DFT results

crystal, method, d(Nb-C) for the reacting bond of reactant 1 [Å], BO_Mayer(Nb–C) of the reacting bond in reactant 1, first reactant's Hirshfeld charge on niobium [e]
bimolecular gas-phase insertion step SiCl2 + Nb(CH3)3Cl2 → Nb(SiCl2CH3)(CH3)2Cl2, ωB97X-D3(BJ), 2.13, 1.13, 0.79